Calculated properties

compound, space group, system, functional, remark, result, experimental value
BaNbMnAs2, "I-4m2, no. 119", -, PBE, -, DOS near EF (about ±0.2 eV) 0.468 states/eV per atom; spin polarisation of the electronic states near the Fermi level -29.55 %; maximum site-projected spin moment 3.237 Bohr magnetons, -
TaTiC2, P4/mmm, "(110) surface, 6.6 Å film", PET-MAD-S 1.6 (machine-learned potential), -, surface energy σ 1.85 J m⁻², -
InGaSb2, Pmn21, "(100) surface, 8.8 Å film", r²SCAN, doubtful: it includes the strain energy of another functional's geometry, surface energy σ 0.40 J m⁻², -
VSnS3Se, P21/m, -, r²SCAN, -, net spin moment 0.18 μB/atom, -
rutile SnO2, -, "(001) face, film thickness 4.8 Å", PBE0@PBE, -, conduction band minimum below the vacuum level 5.22 eV, SnO2 (P42/mnm): electron affinity 4.8 eV
Sn2GeSi, "R3m, no. 160", "(11-20) face, film thickness: 6.4 Å, termination: H", PBEsol, -, conduction band minimum below the vacuum level 3.52 eV, -
Mo2Se2STe, -, nanosheet, r²SCAN, -, conduction band minimum below the vacuum level 4.00 eV, -
ScAlN2, "R-3m, no. 166", "neutral N antisite on the Al site, 28-atom supercell, referenced to the pure elements", MACE-MPA-0 (machine-learned potential), -, energy of formation 8.39 eV, -
rock-salt PbTe, Fm-3m, "neutral Pb vacancy, 32-atom cell, Te-rich", SevenNet-0 (machine-learned potential), -, energy of formation 0.10 eV, -
Ba2SrSi6, "P-3m1, no. 164", "(11-20) face, film thickness 6.0 Å", PBEsol, -, surface energy σ 0.70 J m⁻², -
Sc3Al2InN6, "Cm, no. 8", -, vdW-DF-cx, -, electron band mass 0.45 m_e, -
Al2AsSb, "P-4m2, no. 115", "neutral Sb vacancy, 32-atom supercell, referenced to the pure elements", SevenNet-l3i5 (machine-learned potential), -, energy of formation 2.54 eV, -